Simulation summary

crystal & symmetry & functional & density of states within about 0.2 eV of the Fermi level [states/eV per atom] \\
\hline
HfSi3C2Ge2 & #156 & LDA & 0.282 \\